DFT results

At the r2SCAN level, IrBiP (space group P21/c) shows an effective mass of electrons along the crystallographic b axis of 0.18 m_e, a m<sub>e</sub>* at 16° from the (100) plane normal of 0.39 m_e and an electron effective mass m<sub>e</sub>* at 16° from c of 0.69 m_e.

According to r²SCAN+U, MnPtF6 (space group R-3) has an effective mass of conduction electrons within the a–b plane of 9.0 m_e and an effective electron mass in the c direction of 5.6 m_e.

According to r²SCAN+rVV10, C<sub>3</sub>H<sub>5</sub>N<sub>9</sub> (space group P-1) has an electron effective mass m<sub>e</sub>* at 2° from a of 1.5 m_e, an electron effective mass at 6° from the normal to the ac plane of 4.7 m_e and a m<sub>e</sub>* at 3° from the ab-plane normal of 11 m_e.

According to r²SCAN+rVV10, Rb<sub>2</sub>PtI<sub>4</sub>Br<sub>2</sub> (space group I4/mmm) has an effective mass of conduction electrons within the a–b plane of 0.33 m_e and an effective electron mass in the c direction of 0.55 m_e.

At the r2SCAN level, Rb<sub>3</sub>Ba<sub>2</sub>RhO<sub>6</sub> (space group C2/m) shows an effective electron mass at 5° to the [101] direction of 2.2 m_e, an effective mass of electrons along the crystallographic b axis of 3.9 m_e and an effective electron mass at 2° to the [10−1] direction of 9.4 m_e.

At the r²SCAN+rVV10 level, AgPb<sub>2</sub>PaS<sub>5</sub> (space group Cmc2<sub>1</sub>) shows an electron effective mass along [100] of 4.0 m_e, an effective electron mass in the c direction of 12 m_e and an effective mass of electrons along the crystallographic b axis of 31 m_e.

At the r2SCAN level, α'-strontium orthosilicate shows an effective mass of electrons along the crystallographic b axis of 0.41 m_e, an effective electron mass in the c direction of 0.43 m_e and an electron effective mass along [100] of 0.54 m_e.

According to r²SCAN+rVV10, C<sub>18</sub>H<sub>8</sub>F<sub>16</sub>I<sub>2</sub>N<sub>4</sub> (space group P-1) has an electron effective mass m<sub>e</sub>* at 22° from a of 4.0 m_e and an effective electron mass at 8° to the [1−10] direction of 11 m_e.

According to r²SCAN+rVV10, monoclinic C8H10CdClN5O2S2 (space group P21, no. 4) has an electron effective mass along [100] of 0.93 m_e, an effective mass of electrons along the crystallographic b axis of 2.0 m_e and an effective electron mass along c* of 13 m_e.

At the r²SCAN+rVV10 level, In(SeH)Se (space group Cc) shows an effective mass of electrons along the crystallographic b axis of 0.17 m_e, a m<sub>e</sub>* at 4° from the ab-plane normal of 0.18 m_e and an electron effective mass m<sub>e</sub>* at 4° from a of 0.21 m_e.

According to r2SCAN, CsNaSnF<sub>6</sub> (space group Pbcn) has an effective mass of electrons along the crystallographic b axis of 0.67 m_e, an electron effective mass along [100] of 0.68 m_e and an effective electron mass in the c direction of 0.70 m_e.

At the r2SCAN level, Li<sub>2</sub>LaInO<sub>4</sub> (space group I-42m) shows an effective mass of conduction electrons within the a–b plane of 0.66 m_e and an effective electron mass in the c direction of 0.40 m_e.